YbRh₃Ge₂ [Imma, #74], He interstitial (Heᵢ) / DFT-r2SCAN / binding energy of one added He atom: -1.40 eV / volume that one added He atom takes up: 3.3 Å³ / change of the cell's net moment with one He atom added: 0.03 μB